## free-standing (100) slab of monoclinic (P21/c) ZrO2 with 6 cation layers, with 1 HCl taken up on each face per 28 Å² cell
r2SCAN+rVV10 results
remark: not checked against measurements; sensitive to the arrangement of H; the k-mesh can miss a band edge
mean electron affinity χ of the two faces, referenced to the bulk conduction band minimum: 4.54 eV

## free-standing HfO2 slab (parent phase: polar orthorhombic Pca21, orientation: (001), cation layers: 8), polar axis c, with 2 H2O taken up on each face per 26 Å² cell, faces named by its polarization as cut
HSE06 on r2SCAN+rVV10 geometries results
remark: not checked against measurements; the lowest empty level may be a vacuum state; the film left that phase as it relaxed, and what it became depends on the search; sensitive to the arrangement of H; the k-mesh can miss a band edge
EA of the positively polarized surface: 0.64 eV
depth of the conduction band minimum below the vacuum level of the negative polar face: 1.10 eV
calculated band-gap energy (counting any surface states): 4.94 eV